First-principles data

Calculations on NH3 adsorbed on a full inhibitor layer of aniline (bound by aniline → C6H6N* + ½ H2; 2.0 per nm²) on bare W(110) (1.48 nm² cell) with transition-state theory on rev-vdW-DF2//r²SCAN+rVV10 (remark: r2SCAN+rVV10 missed its lab check on layers' densities and losses; the reference surface relaxed to a lower form) yield an activation energy for molecular desorption from the Arrhenius equation at 250 °C of 0.58 eV, a base-10 logarithm of the rate constant for desorption of the intact molecule in s⁻¹ at 150 °C of 9.6, a base-10 logarithm of the rate constant for desorption of the intact molecule in s⁻¹ at 250 °C of 10.9, a base-10 logarithm of the rate constant for desorption of the intact molecule in s⁻¹ at 350 °C of 11.8 and a base-10 logarithm of the rate constant for desorption of the intact molecule in s⁻¹ at 450 °C of 12.4.